First-principles data

We ran transition-state theory on r2SCAN+rVV10 on the etch step (*Si)(*SiF)2SiF + H2O(g) → (*Si)(*SiF)2Si(OH) + HF(g) (H2O replacing F) on F-covered Si(110) with one adatom bound to each topmost Si (supercell cross-section 1.25 nm²) (remark: this method missed its lab check on barriers) and found that its log10 of the rate of passage through the TS in s⁻¹ per free site from the gas-phase reactant at 1 Torr and 25 °C is -11.0, its log10 of the rate of passage through the TS in s⁻¹ per free site from the gas-phase reactant at 1 Torr and 250 °C is -5.6, its log10 of the rate of passage through the TS in s⁻¹ per free site from the gas-phase reactant at 1 Torr and 600 °C is -2.6, its log10 of the rate constant in s⁻¹ for reaction from the adsorbed state at 25 °C is -7.6, its log10 of the rate constant in s⁻¹ for reaction from the adsorbed state at 250 °C is 0.4 and its log10 of the rate constant in s⁻¹ for reaction from the adsorbed state at 600 °C is 4.6.

We ran transition-state theory on rev-vdW-DF2//r2SCAN+rVV10 on the reaction O-Sn(OMe)3* + H2O → O-Sn(OH)(OMe)2* + MeOH (co-reactant's ligand exchange; following O-H* + Sn(OMe)4 → O-Sn(OMe)3* + MeOH; the grafted Sn is bonded to one O and one OH of the surface) on hydroxylated rutile SnO2(110), with 4.7 terminal OH and 4.7 bridging OH per nm² (slab area 1.29 nm² per cell) (remark: r2SCAN+rVV10 missed its lab check on barriers; a barrierless path may exist; a lower path may exist; sensitive to the slab's thickness; the products lie above the transition state; the starting surface has a lower form) and found that its lg(r/s⁻¹) per vacant site for reaction from the gas phase at 300 °C and 1 Torr is 4.8, its lg(r/s⁻¹) per vacant site for reaction from the gas phase at 400 °C and 1 Torr is 4.4, its log10 of the rate constant (s⁻¹) for reaction from the adsorbed state at 100 °C is 9.8, its log10 of the rate constant (s⁻¹) for reaction from the adsorbed state at 200 °C is 10.5, its log10 of the rate constant (s⁻¹) for reaction from the adsorbed state at 300 °C is 11.0 and its log10 of the rate constant (s⁻¹) for reaction from the adsorbed state at 400 °C is 11.3.

When the reaction O-WCl4* + H2O → O-WCl3(OH)* + HCl (co-reactant's ligand exchange; following O-H* + WCl5 → O-WCl4* + HCl; the grafted W is bonded to one O and one OH of the surface) on amorphous InGaZnO₄ surface with an OH density of 6.9 nm⁻² (periodic surface cell, 1.16 nm²) is calculated with transition-state theory on r2SCAN+rVV10 (remark: this method missed its lab check on barriers; a higher saddle may lie on the way; a lower path may exist; one patch of a glass that a learned potential made; the barrier may be largely the molecule's release from another site; the products lie above the transition state; the reference surface relaxed to a lower form; the starting fragment isn't quite the equation's), the log rate (base 10, s⁻¹ per free site) with the gas at 1 Torr as the initial state, at 200 °C is -1.4, the log rate (base 10, s⁻¹ per free site) with the gas at 1 Torr as the initial state, at 300 °C is -0.9, the log rate (base 10, s⁻¹ per free site) with the gas at 1 Torr as the initial state, at 400 °C is -0.6, the log10 of the rate constant in s⁻¹ from the adsorbed state at 100 °C is -4.2, the log10 of the rate constant in s⁻¹ from the adsorbed state at 200 °C is -0.6 and the log10 of the rate constant in s⁻¹ from the adsorbed state at 300 °C is 1.7.

When the etch step (*Ge)(*GeH)2Ge• + CH3F(g) → (*Ge)(*GeH)2GeF + CH3(g) (the dangling bond taking F from CH3F) on H-covered Ge(110) with one adatom bound to each topmost Ge (supercell cross-section 1.36 nm²) is calculated with transition-state theory on HSE06-D3(BJ)//r2SCAN+rVV10 with a ωB97M-V cluster correction (remark: r2SCAN+rVV10 missed its lab check on barriers; semilocal DFT tends to lower or remove radicals' barriers), the log10 of the rate of passage through the TS in s⁻¹ per free site from the gas-phase reactant at 1 Torr and 25 °C is -16.1, the log10 of the rate of passage through the TS in s⁻¹ per free site from the gas-phase reactant at 1 Torr and 250 °C is -7.5, the log10 of the rate of passage through the TS in s⁻¹ per free site from the gas-phase reactant at 1 Torr and 600 °C is -2.7 and the log10 of the rate constant in s⁻¹ for reaction from the adsorbed state at 25 °C is -9.1.

We ran transition-state theory on RPBE//r2SCAN+rVV10 on the reaction O-GaEt2* + O3 → O-GaEt(CH2CH2-OOOH)* (oxidant's insertion; following O-H* + GaEt3 → O-GaEt2* + C2H6; the grafted Ga is bonded to one O and one OH of the surface) on α-cristobalite SiO₂(101) terminated by 4.9 non-geminal single silanol groups per nm² (periodic surface cell, 1.63 nm²) (remark: not checked against measurements; a higher saddle may lie on the way; a lower path may exist; one determinant describes ozone poorly) and found that its log rate (base 10, s⁻¹ per free site) with the gas at 1 Torr as the initial state, at 100 °C is -0.4, its log rate (base 10, s⁻¹ per free site) with the gas at 1 Torr as the initial state, at 200 °C is 0.1, its log rate (base 10, s⁻¹ per free site) with the gas at 1 Torr as the initial state, at 300 °C is 0.4 and its log rate (base 10, s⁻¹ per free site) with the gas at 1 Torr as the initial state, at 400 °C is 0.7.

When the reaction N-H* + Si(NCO)4 → N-Si(NCO)3* + HNCO (first ligand exchange) on β-Si₃N₄(0001) with NH₂ at 6.0 × 10¹⁴ cm⁻² and NH at 6.0 × 10¹⁴ cm⁻² (slab area 1.50 nm² per cell) is calculated with transition-state theory on rev-vdW-DF2//r2SCAN+rVV10 (remark: r2SCAN+rVV10 missed its lab check on barriers), the lg(r/s⁻¹) per vacant site for reaction from the gas phase at 100 °C and 1 Torr is 0.2, the lg(r/s⁻¹) per vacant site for reaction from the gas phase at 200 °C and 1 Torr is -0.5, the lg(r/s⁻¹) per vacant site for reaction from the gas phase at 300 °C and 1 Torr is -1.0, the lg(r/s⁻¹) per vacant site for reaction from the gas phase at 400 °C and 1 Torr is -1.3, the log10 of the rate constant (s⁻¹) for reaction from the adsorbed state at 100 °C is 9.0 and the log10 of the rate constant (s⁻¹) for reaction from the adsorbed state at 200 °C is 9.8.

When the reaction CBr4(g) → CBr3* + Br* (dissociative adsorption) at two atoms of one trimer (bare As and bare As) on (2×2) reconstruction of clean GaAs(111)B (periodic surface cell, 1.66 nm²) is calculated with transition-state theory on rev-vdW-DF2//r2SCAN+rVV10 (remark: r2SCAN+rVV10 missed its lab check on barriers; a structure isn't fully relaxed; the path was followed in a higher electronic state), the log rate (base 10, s⁻¹ per free site) with the gas at 1 Torr as the initial state, at 400 °C is -3.7, the log rate (base 10, s⁻¹ per free site) with the gas at 1 Torr as the initial state, at 550 °C is -2.6, the log rate (base 10, s⁻¹ per free site) with the gas at 1 Torr as the initial state, at 700 °C is -1.8, the log10 of the rate constant in s⁻¹ from the adsorbed state at 400 °C is 4.3, the log10 of the rate constant in s⁻¹ from the adsorbed state at 550 °C is 5.9 and the log10 of the rate constant in s⁻¹ from the adsorbed state at 700 °C is 7.1.

We ran transition-state theory on rev-vdW-DF2//r2SCAN+rVV10 on the etch step CF3I(g) → CF3 (on 1 Ga) + I (on 1 Ga), where the CF3 is held only through its F, with no bond from its C to the surface (CF3I breaking its C-I bond) on clean GaN(101̄0) (supercell cross-section 0.99 nm²) (remark: not checked against measurements) and found that its log10 of the rate of passage through the TS in s⁻¹ per free site from the gas-phase reactant at 1 Torr and 250 °C is -3.2, its log10 of the rate of passage through the TS in s⁻¹ per free site from the gas-phase reactant at 1 Torr and 600 °C is -0.7, its log10 of the rate constant in s⁻¹ for reaction from the adsorbed state at 25 °C is -11.2, its log10 of the rate constant in s⁻¹ for reaction from the adsorbed state at 250 °C is -0.5 and its log10 of the rate constant in s⁻¹ for reaction from the adsorbed state at 600 °C is 5.2.

When the etch step H2O2(g) → H2O (near the surface, with no covalent bond to it) + O (on the site's neighbour Si and a further Ge), with the surface's Si-Ge parted (the first reaction of H2O2 near the Si-Si back bond of (*Ge)(*GeH)(*Si)SiH) on Si₀.₅Ge₀.₅(100)(2×1) with two H per dimer (one on each atom) (near the site: one Si that starts bonded to Si at 2.36, Si at 2.36, Si at 2.39 and Ge at 2.41 Å, 1.22 nm² cell) is calculated with transition-state theory on rev-vdW-DF2//r2SCAN+rVV10 (remark: r2SCAN+rVV10 missed its lab check on barriers; another bond may react more easily; one random arrangement of the alloy), the log10 of the rate of passage through the TS in s⁻¹ per free site from the gas-phase reactant at 1 Torr and 25 °C is -1.3, the log10 of the rate of passage through the TS in s⁻¹ per free site from the gas-phase reactant at 1 Torr and 250 °C is 0.5, the log10 of the rate of passage through the TS in s⁻¹ per free site from the gas-phase reactant at 1 Torr and 600 °C is 1.7, the log10 of the rate constant in s⁻¹ for reaction from the adsorbed state at 25 °C is 4.6, the log10 of the rate constant in s⁻¹ for reaction from the adsorbed state at 250 °C is 8.0 and the log10 of the rate constant in s⁻¹ for reaction from the adsorbed state at 600 °C is 9.9.

We ran transition-state theory on ωB97M-V//r2SCAN+rVV10 on the etch step *HfF + HF(g) → *HfF-F + H (on 1 O), where F is shared with Hf (HF splitting its H-F bond; once the site has reacted with 1 HF) on bare a-HfO₂ slab (1.19 nm^2 surface supercell) (remark: not checked against measurements; one patch of a glass that a learned potential made) and found that its lg(r/s⁻¹) per free surface site at 250 °C, starting from the gas at a pressure of 1 Torr is 4.1, its lg(r/s⁻¹) per free surface site at 600 °C, starting from the gas at a pressure of 1 Torr is 3.5, its log10 of the rate constant (s⁻¹) from the adsorbed state at 25 °C is 6.0, its log10 of the rate constant (s⁻¹) from the adsorbed state at 250 °C is 8.6 and its log10 of the rate constant (s⁻¹) from the adsorbed state at 600 °C is 9.9.

We ran transition-state theory on rev-vdW-DF2//r2SCAN+rVV10 on the etch step (*N)(*O)2SiF + H2O(g) → (*N)(*O)SiF(OH) + *OH (H2O breaking the Si-O back bond) on amorphous Si₂N₂O surface with 1.7 NH₂/nm², 3.4 OH/nm² and 3.4 NH/nm² (Si bound before reaction to one F (1.59 Å), two O (1.62 and 1.62 Å) and one N (1.70 Å), of which the 1.62 Å bond breaks, 1.18 nm² in-plane cell) (remark: r2SCAN+rVV10 missed its lab check on barriers; its edge-sharing tetrahedra may be unusually reactive; one patch of a glass that a learned potential made; one site of one small amorphous model; the surface is metastable, as it has a lower form) and found that its log10 of the rate of passage through the TS in s⁻¹ per free site from the gas-phase reactant at 1 Torr and 250 °C is -4.5, its log10 of the rate of passage through the TS in s⁻¹ per free site from the gas-phase reactant at 1 Torr and 600 °C is -1.8, its log10 of the rate constant in s⁻¹ for reaction from the adsorbed state at 25 °C is -11.0, its log10 of the rate constant in s⁻¹ for reaction from the adsorbed state at 250 °C is -0.8 and its log10 of the rate constant in s⁻¹ for reaction from the adsorbed state at 600 °C is 4.6.

We ran transition-state theory on r2SCAN+rVV10 on the etch step CF4(g) → CF3 (on 1 Ag) + F (on 3 Ag) (CF4 breaking its C-F bond) on bare Ag(111) (1.15 nm² cell) (remark: not checked against measurements) and found that its lg(r/s⁻¹) per free surface site at 25 °C, starting from the gas at a pressure of 1 Torr is -25.5, its lg(r/s⁻¹) per free surface site at 250 °C, starting from the gas at a pressure of 1 Torr is -12.7, its lg(r/s⁻¹) per free surface site at 600 °C, starting from the gas at a pressure of 1 Torr is -5.6, its log10 of the rate constant (s⁻¹) from the adsorbed state at 25 °C is -18.7 and its log10 of the rate constant (s⁻¹) from the adsorbed state at 250 °C is -4.8.

We ran transition-state theory on RPBE//r2SCAN+rVV10 on the etch step (*C)3Si• + C2F6(g) → (*C)3SiF + CF3(CF2)(g) (the dangling bond taking F from C2F6) on H-covered 4H-SiC(0001) with one adatom bound to each topmost Si (supercell cross-section 0.98 nm²) (remark: r2SCAN+rVV10 missed its lab check on barriers; on the hexagonally stacked one of this polytype's two terraces; semilocal DFT tends to lower or remove radicals' barriers) and found that its log10 of the rate of passage through the TS in s⁻¹ per free site from the gas-phase reactant at 1 Torr and 25 °C is -15.2, its log10 of the rate of passage through the TS in s⁻¹ per free site from the gas-phase reactant at 1 Torr and 250 °C is -7.8 and its log10 of the rate of passage through the TS in s⁻¹ per free site from the gas-phase reactant at 1 Torr and 600 °C is -3.6.

When the ligand transfer F* + SiHCl(CH3)2 → Cl* + SiHF(CH3)2, which hands Cl to a top Sc atom (originally bonded to 5 F) on ScF₃(100), fivefold site (1.62 nm^2 surface supercell) is calculated with transition-state theory on HSE06-D3(BJ)//r2SCAN+rVV10 (remark: r2SCAN+rVV10 missed its lab check on barriers; a lower path may exist), the lg(r/s⁻¹) per free surface site at 150 °C, starting from the gas at a pressure of 1 Torr is 2.1, the lg(r/s⁻¹) per free surface site at 250 °C, starting from the gas at a pressure of 1 Torr is 1.6, the lg(r/s⁻¹) per free surface site at 350 °C, starting from the gas at a pressure of 1 Torr is 1.3, the log10 of the rate constant (s⁻¹) from the adsorbed state at 150 °C is 3.4, the log10 of the rate constant (s⁻¹) from the adsorbed state at 250 °C is 5.0 and the log10 of the rate constant (s⁻¹) from the adsorbed state at 350 °C is 6.1.